DFT results

When the zirconium cobalt boride ZrCo3B2 in P6/mmm (ε = +2% along [11-20], all other strain components zero) is calculated with DFT (PBEsol), the computed band gap is 0.00 eV.